Computed values

crystal; space group; system; functional; result
C1 N4 Si2; Aea2, No. 41; +3.6% equibiaxial strain in (001); GFN1-xTB (tight binding); conduction-band effective mass 1.44 m_0
gallium aluminum nitride Ga2AlN3; P6_3mc, No. 186; -; DFT-PBEsol; hole effective mass (harmonic mean over directions) 0.587 m_0
copper silver aluminum selenide CuAgAl2Se4; I-4, No. 82; -2% equibiaxial strain in (001); PBE0; calculated direct band gap 2.933 eV
Ca2AgSn; Amm2; -2.4% uniaxial strain along [001]; DFT-PBE; density of states within about 0.2 eV of the Fermi energy 0.570 states/eV per atom